Calculated properties

When the (010) surface of GaAl2As3 [Imm2] (6.0 Å film) is calculated with PBEsol, the mean nearest-neighbor separation is 2.454 Å, the distance between the top and bottom atomic planes of the slab is 4.506 Å and the shortest nearest-neighbor distance is 2.439 Å.

When the (010) surface of Co2Ag2Al3 [Cm] (5.7 Å film) is calculated with PBE, the mean nearest-neighbor separation is 2.446 Å, the distance between the top and bottom atomic planes of the slab is 4.437 Å and the shortest nearest-neighbor distance is 2.316 Å.

We ran r2SCAN on the (0001) face of hcp indium metal (13.2 Å film) and found that its mean nearest-neighbor separation is 3.273 Å, its distance between the top and bottom atomic planes of the slab is 10.53 Å and its shortest nearest-neighbor distance is 3.260 Å.

When the (010) face of ordered Ge0.5Si0.5O2 [P21212, no. 18] (7.0 Å film) is calculated with PBE, the mean nearest-neighbor separation is 1.730 Å, the distance between the top and bottom atomic planes of the slab is 6.624 Å and the shortest nearest-neighbor distance is 1.650 Å.

When the (11-20) surface of CdSnSb2 [R3m] (9.4 Å film) is calculated with PBE, the mean nearest-neighbor separation is 2.817 Å, the distance between the top and bottom atomic planes of the slab is 8.143 Å and the shortest nearest-neighbor distance is 2.762 Å.

We ran PBEsol on the (11-20) face of TaGe2Sb [R3m, no. 160] (5.5 Å film) and found that its mean nearest-neighbor separation is 2.639 Å, its distance between the top and bottom atomic planes of the slab is 4.469 Å and its shortest nearest-neighbor distance is 2.531 Å.

When the (010) face of SiO2 (silicon(IV) oxide) [Cc, no. 9] (4.4 Å film) is calculated with PBE, the mean nearest-neighbor separation is 1.640 Å, the distance between the top and bottom atomic planes of the slab is 2.279 Å and the shortest nearest-neighbor distance is 1.621 Å.

We ran PBE on the (100) face of ordered Ga0.8Al0.2As [I-4, no. 82] (4.5 Å film) and found that its mean nearest-neighbor separation is 2.435 Å, its distance between the top and bottom atomic planes of the slab is 3.929 Å and its shortest nearest-neighbor distance is 2.357 Å.

When a 2D sheet of Sb2Te3 (diantimony tritelluride) [R-3m, no. 166] (3 layers) is calculated with PBE+D3(BJ), the mean nearest-neighbor separation is 3.029 Å, the z_max − z_min of the atomic positions is 27.42 Å and the mean layer spacing is 10.03 Å.

We ran PBEsol on a (001)-oriented film of NiSi (nickel monosilicide) (about 14 Å thick, with Pt for the outermost Ni) and found that its mean nearest-neighbor separation is 2.276 Å, its z_max − z_min of the atomic positions is 13.00 Å and its dNN between a substituted site and the rest of the film is 2.386 Å.

When the (100) surface of Ni2GeSi [Pmn21] (6.7 Å film) is calculated with PBEsol, the mean nearest-neighbor separation is 2.273 Å, the distance between the top and bottom atomic planes of the slab is 5.128 Å and the shortest nearest-neighbor distance is 2.226 Å.

We ran PBEsol on the (11-20) surface of ZnSiN2 [P3m1] (7.6 Å film) and found that its mean nearest-neighbor separation is 1.764 Å, its distance between the top and bottom atomic planes of the slab is 6.668 Å and its shortest nearest-neighbor distance is 1.637 Å.

When the (010) face of V2SbTeS [P21/m, no. 11] (9.9 Å film) is calculated with PBEsol, the mean nearest-neighbor separation is 2.417 Å, the distance between the top and bottom atomic planes of the slab is 9.361 Å and the shortest nearest-neighbor distance is 2.256 Å.

When the (11-20) face of ordered Mg0.5Cd0.5Te [P3m1, no. 156] (9.2 Å film) is calculated with r2SCAN, the mean nearest-neighbor separation is 2.760 Å, the distance between the top and bottom atomic planes of the slab is 7.412 Å and the shortest nearest-neighbor distance is 2.722 Å.

When a 2D sheet of 2H-stannic sulfide (2 layers) is calculated with PBE+D3(BJ), the mean nearest-neighbor separation is 2.584 Å, the z_max − z_min of the atomic positions is 8.841 Å and the mean layer spacing is 5.876 Å.

We ran PBEsol on the (101) face of YB2C2 [P4/mbm, no. 127] (5.8 Å film) and found that its mean nearest-neighbor separation is 1.683 Å, its distance between the top and bottom atomic planes of the slab is 4.895 Å and its shortest nearest-neighbor distance is 1.496 Å.